Formula  Symmetry  Case  Method  Remark  Result
AsNbPTa  Pmm2  (001)-plane biaxial strain: -3%  SCAN  -  calculated band-gap energy 0.00 eV
AsGaSeSi  P3m1  -  evGW@r2SCAN  -  calculated minimum vertical band gap 2.267 eV
AsCsS2  R-3m  -  DFT (PBEsol)  -  heat of formation -0.56 eV/atom
ScOF  F-43m  -  PET-OMat-S (machine-learned potential)  without LO-TO splitting  highest phonon wavenumber at q = 0 (without LO–TO splitting) 450 cm-1
EuFO  R-3m  -  HISS  -  magnetic moment per atom 2.00 Bohr magnetons per atom
Br6K2Th  P-31m  -  RS-DDH  -  calculated band-gap energy 7.21 eV
CGa2Re2Y  P4/mmm  -  r2SCAN+rVV10  -  calculated band-gap energy 0.00 eV
CsH4N2Rb  Pm  at the lattice parameters of CsKH4N2  HSE12  -  calculated minimum vertical band gap 3.789 eV
Ru5Al2  R-3m  on the lattice of Fe5Al2  DFT (PBEsol)  -  magnetic moment per atom 0.17 Bohr magnetons per atom
AlGaN2Ti4  P-6m2  -  HSE06 hybrid DFT  -  density of states N(E) averaged over approximately EF ± 0.2 eV 0.331 states/eV per atom
LaAl2LuO6  P3m1  -  MACE-MPA-0 (machine-learned potential)  -  cell volume per atom 12.8 Å^3/atom
L1₁-ordered CuPt  -  at 6 GPa  rev-vdW-DF2  -  lowest q = 0 optical phonon frequency ν_opt (minus sign if imaginary) 115.3 cm-1